Simulation summary

Within mTASK, Na2Se2Sr (space group P-3m1, no. 164) (biaxial ε∥ = +2%, (11-20) plane) (remark: doubtful) is found to have a direction-averaged hole mass mh (harmonic mean) of 1.020 m_e. Within HSE06+D3(BJ), C2H3AuClN (space group P2_1/m, no. 11) (at 2 GPa) (remark: without LO-TO splitting) is found to have a top zone-centre optical mode of 3161 1/cm. Within TASK, Al2Mo4Nb3 (space group P-3m1, no. 164) (uniaxial [1-100] strain of -3%) is found to have a calculated band gap Eg of 0.00 eV. Within SevenNet-l3i5 (machine-learned potential), Cd4HgSe3Te2 (space group Cm, no. 8) (biaxial ε∥ = +1.5%, (100) plane) is found to have a strain energy per atom of 2.826 meV per atom and an average of the two in-plane principal stresses (tension taken as positive) of 0.915 GPa.